Computed values

- tetragonal MgY5Sc4 in P4/mmm: DFT (PBEsol) lattice constant a 3.444 Å, lattice constant c 22.85 Å
- tetragonal In2Ga3AlSb6 in P-4m2, silicon substitutional on antimony (Si_Sb) (site 1 of 3), substitution level 1/12: r2SCAN meta-GGA lattice constant a 4.409 Å, lattice constant c 18.73 Å, mean distance from the doped site to its 4 nearest neighbours 2.464 Å, change in volume per atom -2.152 %
- CaHf3N4 in P63/mmc, Nb substituting for Ca, 1 in 6: r2SCAN meta-GGA lattice constant a 3.223 Å, lattice constant c 21.51 Å, mean distance from the doped site to its 6 nearest neighbours 2.371 Å, change in volume per atom -1.224 %
- tetragonal Ca3Ni4Cu4 in I-42m, silver substitutional on copper (Ag_Cu), substitution level 1/12: r2SCAN meta-GGA lattice constant a 7.232 Å, lattice constant c 7.227 Å, mean distance from the doped site to its 4 nearest neighbours 2.552 Å, change in volume per atom 1.309 %